[r2SCAN with HSE06 band edges] cubic BN, Ag replacing B (remark: a further charge may be stable): highest stable charge state = 0.00 e, q_min (lowest stable charge state) = -2 e
[DD-RSH-CAM] AlSb (F-43m), Cu on Al's site (remark: this method missed its lab check): highest stable charge state = 0.00 e, q_min (lowest stable charge state) = -2 e
[r2SCAN+rVV10 with HSE06 band edges] 2H-MoTe2, Rh replacing Mo (remark: a further charge may be stable): highest stable charge state = 1 e, q_min (lowest stable charge state) = -1 e
[r2SCAN+rVV10 with HSE06 band edges] ordered Mg0.5Zn0.5Se (P-4m2), vanadium replacing Mg, alloy with ordered site occupancies (remark: a charge may not be stable; this method missed its lab check): highest stable charge state = 2 e
[DD-RSH-CAM] wurtzite CdS, Er replacing Cd (remark: this method missed its lab check): highest stable charge state = 1 e, q_min (lowest stable charge state) = 0.00 e
[r2SCAN+rVV10 with HSE06 band edges] stibnite Sb2S3 (Pnma), Cd replacing Sb, substitutional on Wyckoff letter c (multiplicity 4), sulfur coordination number 6, mean neighbour distance 2.84 Å (remark: this method missed its lab check): highest stable charge state = 1 e, q_min (lowest stable charge state) = -1 e
[DD-RSH-CAM] ordered Ga0.5Al0.5Sb (P-4m2), As replacing Al, alloy with ordered site occupancies (remark: a charge may not be stable): highest stable charge state = 2 e
[r2SCAN+rVV10 with HSE06 band edges] ordered Mg0.75Cd0.25Te (P-43m), Sb replacing Te, alloy with ordered site occupancies (remark: a charge may not be stable; this method missed its lab check): highest stable charge state = 3 e
[r2SCAN with HSE06 band edges] rhombohedral perovskite LaAlO3, B replacing O (remark: a further charge may be stable): highest stable charge state = 5 e, q_min (lowest stable charge state) = -3 e
[r2SCAN with HSE06 band edges] corundum-type Ga2O3, Rh replacing Ga (remark: the carriers may be the host's own; a charge may not be stable; a further charge may be stable): highest stable charge state = 3 e
[DD-RSH-CAM] cubic Dy2O3, N replacing O (remark: the carriers may be the host's own; a charge may not be stable; a further charge may be stable; this method missed its lab check): highest stable charge state = 5 e
[DD-RSH-CAM] zincblende Ge0.5Si0.5 (F-43m), Na replacing Ge: highest stable charge state = 1 e
[r2SCAN with HSE06 band edges] Pb2ZrTiO6 (R3m), Be replacing Zr (remark: a further charge may be stable): highest stable charge state = 0.00 e, q_min (lowest stable charge state) = -2 e
[r2SCAN with HSE06 band edges] Al8SbAs7 (F-43m), Sn on Sb's site, an ordered alloy (remark: a further charge may be stable; this method missed its lab check): highest stable charge state = 0.00 e, q_min (lowest stable charge state) = -1 e
[DD-RSH-CAM] ordered AlSb0.5As0.5 (P-4m2), C replacing Sb, alloy with ordered site occupancies (remark: this method missed its lab check): highest stable charge state = 0.00 e, q_min (lowest stable charge state) = -1 e
[r2SCAN with HSE06 band edges] ordered Sc0.125Al0.875N (Cm), Cd replacing Al, chemically ordered alloy, 2a site, 4 N neighbors, mean bond length 1.91 Å (remark: this method missed its lab check): highest stable charge state = 0.00 e, q_min (lowest stable charge state) = -1 e
[r2SCAN with HSE06 band edges] Al7BN8 (Cm), Co replacing B, alloy with ordered site occupancies (remark: a charge may not be stable; this method missed its lab check): highest stable charge state = 2 e
[DD-RSH-CAM] B-Nb2O5 (C2/c), Ir replacing Nb: highest stable charge state = 3 e, q_min (lowest stable charge state) = -2 e
[r2SCAN with HSE06 band edges] ordered In0.5Al0.5P (P-4m2), Ir replacing Al (remark: a charge may not be stable): highest stable charge state = 2 e, q_min (lowest stable charge state) = -2 e
[r2SCAN with HSE06 band edges] Si2CN4 (Aea2), La replacing C (remark: a further charge may be stable; this method missed its lab check): highest stable charge state = 3 e
[r2SCAN+rVV10 with HSE06 band edges] CdTe, interstitial Mg atom (remark: a further charge may be stable; a lower state may be missing): highest stable charge state = 2 e, q_min (lowest stable charge state) = 0.00 e
[HSE06] Ge4SeS3 (P-1), Ir on Ge's site, an ordered alloy, on the 2i site with 2 S + 1 Se neighbours at a mean 2.48 Å: highest stable charge state = 1 e, q_min (lowest stable charge state) = -3 e
[DD-RSH-CAM] Zn4SeS3 (P-43m), P on Se's site, an ordered alloy (remark: a charge may not be stable; a further charge may be stable; this method missed its lab check): highest stable charge state = 3 e
[DD-RSH-CAM] tetragonal BaTiO3 (P4mm), interstitial Cr atom (remark: the perfect host is probably unstable at 0 K; a lower state may be missing; a further charge may be stable; this method missed its lab check): highest stable charge state = 6 e, q_min (lowest stable charge state) = 0.00 e